Relaxed structures from a DFT study of the aqueous cleavage of the Si-H bond of Si(SiH3)3-H (a cluster model of silicon) by water; 2 further explicit waters

They can include metastable forms and fragments. Learned potentials proposed many of the starting structures.

The reactants' complex (16 H, 3 O and 4 Si atoms, singlet), relaxed in B3LYP-D4 in a continuum of water:
23
pbc="F F F"
Si 2.625 -0.37 2.018
Si 0.67 -0.171 0.736
Si -1.115 0.463 2.12
Si 0.179 -2.235 -0.267
H 0.883 0.859 -0.319
O 0.098 0.036 -3.317
O -2.13 0.792 -1.867
O -1.372 3.107 -0.551
H 2.967 0.922 2.671
H 3.775 -0.788 1.173
H 2.426 -1.393 3.078
H -0.897 1.816 2.695
H -1.226 -0.508 3.242
H -2.401 0.461 1.375
H 0.12 -3.29 0.78
H 1.224 -2.612 -1.255
H -1.136 -2.192 -0.96
H 0.15 -0.894 -3.588
H 0.915 0.191 -2.817
H -2.358 0.088 -1.242
H -1.621 2.265 -1.002
H -1.345 0.453 -2.359
H -0.432 3.001 -0.343

The products' complex (16 H, 3 O and 4 Si atoms, singlet), relaxed in B3LYP-D4 in a continuum of water:
23
pbc="F F F"
Si 0.273 0.705 -3.372
Si 0.026 0.225 -1.085
Si -1.753 1.514 -0.234
Si 2.004 0.881 0.017
H 1.713 -2.463 1.055
O -1.366 -2.213 1.354
O -0.269 -1.409 -0.95
O -0.382 -0.447 3.219
H -0.977 0.41 -4.123
H 0.594 2.148 -3.539
H 1.376 -0.094 -3.971
H -3.049 1.105 -0.842
H -1.517 2.949 -0.552
H -1.875 1.384 1.243
H 1.914 0.681 1.489
H 2.246 2.328 -0.236
H 3.181 0.118 -0.479
H -2.327 -2.091 1.331
H -1.044 -1.586 2.048
H -0.672 -1.731 -0.097
H 2.16 -2.53 1.667
H 0.553 -0.295 3.008
H -0.807 0.409 3.049
